DFT results

- Si (Fd-3m), ordered substitutional alloy with C occupying 1/8 of the Si sites, neutral Si<sub>7</sub>C supercell, space group P-43m, uniaxial tension along [111], all other stress components relaxed: DFT (r2SCAN) [1-10] lateral strain at a longitudinal tensile strain of 1% -0.2 %, [1-10] lateral strain at a longitudinal tensile strain of 2.5% -0.4 %, [1-10] lateral strain at a longitudinal tensile strain of 5% -0.7 %, [1-10] lateral strain at a longitudinal tensile strain of 7.5% -1.0 %, [1-10] lateral strain at a longitudinal tensile strain of 10% -1.3 %, [1-10] lateral strain at a longitudinal tensile strain of 11.8% -1.4 %